{"formula": "cubic Cd3HgS4", "sg": "P-43m, no. 215", "case": "Al atom occupying a Hg lattice site, substituted fraction x = 1/4", "xc": "GGA-PBEsol", "remark": "doubtful", "substitutional energy [eV]": -1.39}
{"formula": "(10-10)-oriented hexagonal Ti2AlN surface", "sg": "P6_3/mmc, no. 194", "case": "5.1 Å thick", "xc": "HSE06", "calculated bandgap energy [eV]": 0.00, "measured": "bulk Ti2AlN (MAX phase, P63/mmc): band gap = 0 eV (a metal, no gap)"}
{"formula": "TiPt8", "sg": "I4/mmm", "case": "Ge substituting for Pt (next to 11 Pt and 1 Ti), 6.25% Ge", "xc": "r2SCAN+SOC", "density of electronic states g(E) within roughly 0.4 eV on either side of the Fermi level [states/eV per atom]": 0.677}
{"formula": "PtNiCuRu", "sg": "Imm2", "xc": "r²SCAN", "calculated bandgap energy [eV]": 0.00}